Computed values

crystal, space group, method, total (electronic + ionic) dielectric constant, experimental value
ZrTiO4, "I41/a, #88", PBEsol, 33.3, "ZrTiO4 (alpha-PbO2 type, Pbcn): static permittivity = 42.4 (ceramic, at 8.3 GHz)"
CaMg3F8, "Pm-3m, #221", PBEsol, 10.5, -